Calculated properties

Compound, Symmetry, System, Theory, Remark, Result
amorphous InGaZnO4 (cooled at 3 K/ps), -, "O atom (bonded to 2 In, 1 Ga and 1 Zn; 3.40 Å from the defect) at interstitial H (charge +1; as a hydroxyl; nearest metals In at 2.6 Å, In at 2.6 Å, In at 2.6 Å, Zn at 2.7 Å and Zn at 3.0 Å)", r²SCAN, "not checked against measurements; a learned potential made the glass; without the cell's charged background, about 0.2 eV higher per unit of positive charge; with the core hole its sign may differ", initial-state O 1s binding-energy shift (relative to its element's mean in the defect-free film) -0.06 eV; initial-state O 1s binding-energy shift (relative to the same atom without the defect) 0.08 eV
"Mo/o-Hf0.5Zr0.5O2/Mo stack in short circuit ((001)-oriented Pca2_1 film, (110)-oriented metal)", -, "8 cation planes thick, ordered alloy, bcc Mo strained to fit the film, abrupt single-domain model, polarization counted from cubic fluorite, with Ru in place of the metal of the electrode's first plane at its top interface, polarized away from the top interface, at the interface that the polarization points toward", r2SCAN+rVV10, not checked against measurements; the film reconstructed here, areal density of contacts from the film's Zr to the electrode's Mo 13.9 per nm²; shortest length of contacts from the film's Zr to the electrode's Mo 2.81 Å; mean length of contacts from the film's Zr to the electrode's Mo 3.19 Å
"hydroxylated wurtzite ZnO(10-10) bearing terminal OH, bridging OH and H2O at 3.0, 3.0 and 3.0 per nm² respectively", -, "surface O atom (bonded to 3 Zn, and to Zn of the adsorbate; 1.6 Å below the adsorbate-free surface's top heavy atom) beside the adsorbed product of the step O-H* + ZnEt2 → O-ZnEt* + C2H6, coverage 0.75 per nm²", r2SCAN+rVV10, the product may have lower forms, shortest bond length O-Zn 1.98 Å; longest bond length O-Zn 1.99 Å; bond length O-Zn (to the adsorbate) 1.92 Å
cadmium telluride (CdTe), -, Pb incorporated on the Cd sublattice, DD-RSH-CAM, -, "distance from the Pb atom to its nearest neighbour, Te (charge +2) 2.87 Å; displacement of the Pb atom from the lattice site (charge +2) 0.05 Å; distance from the Pb atom to its nearest neighbour, Te (charge +1) 2.97 Å; displacement of the Pb atom from the lattice site (charge +1) 0.01 Å"
reaction cyclo[C(CH3)N(CH3)SiH2N(CH3)]* → SiH2N(C(CH3)(NCH3))(CH3)* on Ni/Si-terminated NiSi(010) (axes b < a < c), -, -, r2SCAN+rVV10//rev-vdW-DF2, not checked against measurements, reaction energy (each species adsorbed separately) -0.17 eV
bixbyite indium oxide, "Ia-3, no. 206", "Mo incorporated on the In sublattice next to N incorporated on the O sublattice, charge +2, C1 symmetry, local vibrational mode: the highest of 4 found about its light atoms, mainly a stretch of Mo-N", r²SCAN, -, share of the mode's kinetic energy (on the defect's N) 0.84; share of the mode's kinetic energy (on a Mo 1.75 Å from the defect's N) 0.08; angle of the motion from a ⟨111⟩ direction (for the defect's N) 13 degrees
short-circuited capacitor of tetragonal P4mm PbTiO3 (001) between a SrO-terminated SrRuO3(001) bottom electrode and a SrO-terminated SrVO3(001) top electrode, -, "17 cation planes thick, ending in TiO2, cubic perovskite SrRuO3 and cubic perovskite SrVO3 strained to fit the film, abrupt single-domain model, polarized away from the top interface, reached by spontaneous reversal from the opposite polarity", RPBE on r2SCAN+rVV10 geometries, "not checked against measurements; carriers spilled into the film in r2SCAN+rVV10, so barriers and fields reflect a pinned band edge, not the interface", out-of-plane electric field in the film (negative if it opposes the polarization) -3.4 MV/cm
divanadium nitride (V2N), "P-31m, no. 162", "Pt diffusing by the vacancy mechanism, on V's site, paired with a vacancy of V", optB86b-vdW on r2SCAN geometries, the same calculation in r2SCAN missed its lab check, activation energy of diffusion at a fixed vacancy concentration 2.10 eV
gallium arsenide (GaAs), -, "Tc incorporated on the Ga sublattice, in its lowest form at each charge", DD-r2SCAN, -, isotropic principal value of the elastic dipole (positive if it expands the crystal) (charge 0) -0.7 eV
monoclinic HfO2, P21/c, "Ca on Hf's site next to Ta on Hf's site, charge 0, spin 1/2, about C1 symmetry, nucleus: Ta with 7 O at 1.87 to 2.24 Å, part of the defect, 3.85 Å from the atom with the most spin", PBEsol on HSE06 geometries, transition-metal guests' couplings missed their lab check; this charge is never the stable one; the isotropic part lacks core polarization, axial ¹⁸¹Ta hyperfine coupling b (A∥ = a + 2b) 0.09 MHz
interstitial O at the interfaces of SiO2 with both polar surfaces of 4H-SiC, -, "3.9 Å into the amorphous SiO2 from interface 2, the C face, (000-1), of 4H-SiC against SiO2, bonded to 2 Si at charge 0, bonded to 2 Si at charge -2", r²SCAN, one site in one model; includes a wider rearrangement of the stack; its rebonding leaves an atom further out short of a bond; the defect moves or rebonds away from this site; not converged with the cell's size; its depth differs with its charge; the same calculation in HSE06 missed its lab check, transition level above valence band of 4H-SiC (-1/-2) 0.01 eV
reaction of BH2Br with H2 to form BH3 and HBr in the gas phase, -, -, ωB97M-V//ωB97X-D3(BJ), this method missed its lab check on activation energies, "activation enthalpy at 298 K (from separated reactants, singlet path) 91.6 kJ/mol"
amorphous Al2O3 on amorphous InGaZnO4, -, "added O atom (bonded to 1 O at 1.45 Å, 1 Ga at 1.87 Å and 1 In at 2.29 Å; 5.3 Å into the amorphous InGaZnO4 from the interface) at interstitial O (charge 0; 5.3 Å into the amorphous InGaZnO4 from the interface) in a stack", HSE06 ΔSCF, atoms' shifts narrowly missed their lab check; one small model of the interface; includes a wider rearrangement of the stack, core-level O 1s binding-energy shift (relative to the mean line inside the amorphous InGaZnO4 without the defect) 1.74 eV
amorphous In-Ga-O with In:Ga = 3:1, -, "In atom (bonded to 6 O; 3.43 Å from the defect) at interstitial H (charge +1; as a hydroxyl; nearest metals Ga at 2.4 Å, In at 2.6 Å, In at 2.7 Å, In at 2.8 Å and In at 3.1 Å)", r²SCAN, "such values missed their lab check, which had only other elements; a learned potential made the glass", quadrupole coupling C_Q of ¹¹⁵In 163 MHz; field-gradient asymmetry η 0.49
amorphous In-Ga-Zn-O (In:Ga:Zn = 2:1:2), -, "Zn atom (bonded to 5 O; 2.79 Å from the defect) at an O vacancy holding one H (charge +1; as H on metal; the missing O was bonded to 2 Ga and 1 Zn; nearest metals Ga at 1.7 Å, Zn at 2.1 Å, Ga at 2.8 Å, Zn at 2.9 Å and In at 3.4 Å)", r²SCAN, such values missed their lab check; a learned potential made the glass; includes a lasting rearrangement of the glass, quadrupole coupling C_Q of ⁶⁷Zn -21.9 MHz; field-gradient asymmetry η 0.56
Hf, P63/mmc, "in shear on (10-10) along [-12-10], other stresses relaxed", r²SCAN, not checked against measurements, engineering shear strain at the peak stress 11.2 %